First-principles data

Mn2Ga2Se5 in P-3m1 by r2SCAN+rVV10 (remark: not the ground state) => formation energy -0.8 eV per atom
CaMgGa2 in Fm-3m by GGA-PBEsol => formation energy -0.3 eV per atom
B3AlNP3 in Amm2 by GGA-PBEsol => formation energy -0.5 eV per atom
YIrZn in Cmcm by r²SCAN => formation energy -0.7 eV per atom
Hf4NbZn5 in P4/mmm by r2SCAN+SOC (remark: doubtful: it includes the strain energy of another functional's geometry) => formation energy -0.2 eV per atom
Rh2ZnGe in P4/mmm by GGA-PBEsol => formation energy -0.5 eV per atom
YCo4Sn6 in I-42m by HSE (remark: doubtful: it includes the strain energy of another functional's geometry) => formation energy -0.1 eV per atom
Cs2KRbIn4O4 in P1 by HSE => formation energy -1.1 eV per atom